First-principles data

At the r2SCAN+rVV10 level, Al_4 cluster on monolayer MoSe2 (lowest-energy 3D or upright configuration) shows a smallest Al-Al separation within the cluster of 2.49 Å, a closest contact with a surface Se atom of 2.55 Å, a Bader charge transfer from the cluster to the support (positive when the cluster loses electrons) of 1.16 e, a μ_spin(cluster), Hirshfeld of 0.0 μ_B and a cluster adhesion energy referenced to the unrelaxed gas-phase cluster in its supported shape (positive means bound) of 1.60 eV.
At the rev-vdW-DF2 level, the band of the Mo-O stretch of O bonded to Mo (the lower in wavenumber of 2 such; one mode per cell) at the reacting site after the step O-SiMe3* + MoO2Cl2 → O-MoO2Cl* + SiMe3Cl (earlier: SiMe3(NMe2) binds at O-H and loses NMe2 as HNMe2) on α-cristobalite SiO2(101) surface with 4.9 single silanol groups per nm² (computational cell 1.6 nm² in area) (remark: the product may have lower forms) shows an average length of the bonds undergoing the stretching vibration of 1.708 Å.
At the r2SCAN+rVV10 level, the reaction F* + SiMe3* → SiMe3F (ligand's removal by a reducing agent's fragment; following SiMe3F → SiMe3* + F*; the grafted Si is bonded to one Ir of the surface) on uncovered Ir(111) surface (slab model with a 1.02 nm² lateral cell) (remark: not checked against measurements; a higher saddle may lie on the way; other bonds change too) shows a ΔE‡_overall, largest rise from any state to a subsequent one, desorption step included of 0.61 eV.
According to ωB97M-V/SMD//B3LYP-D4 with 12 explicit outer waters plus a DLPNO-CCSD(T) correction found without them, the aqueous equilibrium [Pd(C3H3O4)(H2O)3]⁺ ⇌ [Pd(C3H2O4)(H2O)2] + H2O + H⁺ (ligand, in any protonation state: malonate) (remark: the same calculation in ωB97M-V/SMD missed its lab check; the method's mean absolute error on like measurements is 1.9 log units) has a pKa value at 25 °C of -1.8.
According to r2SCAN on r2SCAN+rVV10 geometries, a B atom (bonded to 3 F, and to 3 W of the surface) of intact adsorbed BF3 on W(110) (clean surface) (adsorbate coverage of 0.88 per nm²) has an atoms-in-molecules (AIM) charge on B in the ground state of 1.66 e, a Bader charge of B with the core hole (hole charge included) of 1.33 e and an increase in the adsorbate's Bader electron population with the core hole (an overestimate of the charge transfer) of 0.80.
At the r2SCAN with semicore states level, an In atom (bonded to 6 O at 2.15 to 2.26 Å) in amorphous In-Ga oxide (In:Ga = 1:1) (defect-free, quenched sample 6) (remark: such values missed their lab check, which had only other elements; a learned potential made the glass) shows an indium-115 quadrupolar coupling C_Q of 236 MHz.
According to HSE06 on r2SCAN geometries, a Ga atom (bonded to 5 O; 3.51 Å from the defect) at interstitial H (charge -1; as a hydroxyl; nearest metals Ga at 2.4 Å, Ga at 2.6 Å, Ga at 2.8 Å, Ga at 2.9 Å and Ga at 3.1 Å) in amorphous gallium zinc oxide with an atomic Ga:Zn ratio of 2:1 (remark: such values missed their lab check; a learned potential made the glass; metals trap two of the electrons) has a gallium-71 quadrupolar coupling C_Q of 20.5 MHz.
At the PBEsol level, platinum cluster containing 5 atoms, supported on rhodium(111) (lowest-energy geometry found, no chemical reaction with the support) (remark: the same calculation in r2SCAN+rVV10 missed its lab check; a larger cell may hold a lower, longer shape) shows a binding energy per atom relative to isolated adatoms (positive = bound) of 0.61 eV, a detachment energy of one atom to an isolated adatom of 1.10 eV, an E/atom above the bulk metal of 0.57 eV and an E_frag (3 + 2 atoms, fragments adsorbed) of 1.22 eV.
At the optB88-vdW//rev-vdW-DF2 level, Al(CH3)2Cl* → Al(CH3)Cl* + CH3* on Al-terminated θ-CuAl2(001) with 8.2 preadsorbed Cl atoms per nm² (slab area 1.46 × 10⁻¹⁴ cm² per cell) (remark: the same calculation in rev-vdW-DF2 missed its lab check on clean surfaces' barriers; the surface itself rearranges; the layer rearranges into a higher form than its reference, and a lower one may exist; only an estimate, as no saddle converged) shows an activation energy from the adsorbed reactant of 2.03 eV and an apparent activation energy relative to the gas-phase reactant of 1.44 eV.
At the r2SCAN+rVV10 on rev-vdW-DF2 geometries level, an ordered monolayer of the thiol C8H18S (R-SH → RS* + H*, R = octyl, H* on a surface anion) on pristine m-ZrO2(001) (remark: this kind of calculation missed its lab check; at one density or more, includes a rearrangement of the surface) shows a packing density with the lower energy per molecule (2.48 vs. 3.73) of 3.73 molecules/nm².
At the PBEsol level, Mn substituted at Cu sites of the θ-CuAl2(001)/TiN(001) coincidence interface, Al-terminated on the θ-CuAl2 side (0.72 nm² of interface per solute atom, surface cell ratio 1:4, relative rotation 0°, residual TiN strain 0.3% / 0.3%) (remark: the same calculation in r2SCAN missed its lab check; an idealized interface, with no sites tried inside the TiN) shows a Rice-Wang embrittlement energy per solute atom, signed negative for embrittlers and positive for cohesion enhancers, solute ending up on the CuAl2 fracture surface of 0.73 eV.
At the ωB97M-V/SMD//B3LYP-D4 level, the first intermediate in the aqueous cleavage of the Si-O bond of Si(OH)3-OH by HF2⁻ (6 further explicit waters, etchant at 1 mol/L, associative path; at this point: adduct) shows a Si-O Wiberg bond order (bond to the leaving group) of 0.55, an IAO charge on the central Si atom of 1.91 e, an intrinsic atomic orbital (IAO) charge of the departing oxygen of -0.87 e and a Si-F WBO (newly formed bond) of 0.47.